Simulation summary

Task: estimate the HSE result for orthorhombic Ga2GeO5 (Pnnm, #58).
Answer: computed band gap 4.48 eV

Task: estimate the DD-r2SCANH with spin-orbit coupling result for RbTe2O6 (R-3m).
Answer: computed band gap 2.10 eV

Task: estimate the HSE result for Ca5Pb3Zr8O24 (R3).
Answer: computed band gap 4.65 eV

Task: estimate the r2SCAN+U result for Mg4VO5 (C2/m).
Answer: computed band gap 2.65 eV

Q: What does HSE give for triclinic MnSi3P5 (P1, #1)?
A: The computed band gap is 1.48 eV.

Task: estimate the r2SCANh result for cubic PbPdTi (F-43m, #216).
Answer: computed band gap 0.79 eV

Task: estimate the HSE result for Ba2Ta2O7 (Cmcm).
Answer: computed band gap 4.50 eV

Task: estimate the HSE result for rhombohedral ordered Ge0.5Si0.5 (R-3m, #166).
Answer: computed band gap 0.99 eV
Measurements on Ge0.5Si0.5 (alloy, amorphous) find an optical gap of 1.45 eV (film, hydrogenated a-Si,Ge:H, about 50 at.% Ge, glow discharge, Tauc plot).

Task: estimate the HSE result for rhombohedral (PH4)Br·3HF (R3, #146).
Answer: computed band gap 6.24 eV

Q: What does r2SCANh give for orthorhombic WZnO3F2 (Pmma, #51) (non-spin-polarized)?
A: The computed band gap is 0.42 eV.

Q: What does HSE give for triclinic In2Sc4PdCaNa10O16 (P-1, #2)?
A: The computed band gap is 4.03 eV.

Q: What does HSE give for tetragonal V3NbO10 (I4/mmm, #139)?
A: The computed band gap is 1.67 eV.

Q: What does HSE give for triclinic Nb4InTl3O8F8 (P1, #1)?
A: The computed band gap is 3.36 eV.

Task: estimate the r²SCAN result for tetragonal N4H16NbW4O15 (P-4, #81).
Answer: computed band gap 0.00 eV

Task: estimate the HSE06+D3 result for orthorhombic BeIBr (Pna21, #33).
Answer: computed band gap 5.41 eV

Q: What does G0W0 with spin-orbit coupling give for monoclinic TiHfO2S2 (P21, #4)?
A: The computed band gap is 2.69 eV.

Task: estimate the DD-r2SCANH with spin-orbit coupling result for monoclinic AgTeO3 (P21/m, #11).
Answer: computed band gap 3.30 eV

Q: What does HSE give for PbSnO4 (Cmmm)?
A: The computed band gap is 1.37 eV.

Task: estimate the r2SCAN+rVV10 result for Li6Cd5SnSb4 (P1).
Answer: computed band gap 0.71 eV

Q: What does HSE give for monoclinic Sc10O6Se9 (C2/m, #12)?
A: The computed band gap is 1.63 eV.

Task: estimate the r2SCAN+rVV10 result for rhombohedral SnO (R3, #146).
Answer: computed band gap 2.05 eV
Experimentally, SnO (P4/nmm) has a band gap of 0.7 eV.

Task: estimate the HSE result for LaBiO2Se (Cmcm).
Answer: computed band gap 2.71 eV

Task: estimate the r²SCAN result for hexagonal ZnMgNa2P2 (P-6m2, #187).
Answer: computed band gap 1.50 eV

Q: What does HSE give for tetragonal SnZrO4 (I41md, #109)?
A: The computed band gap is 4.05 eV.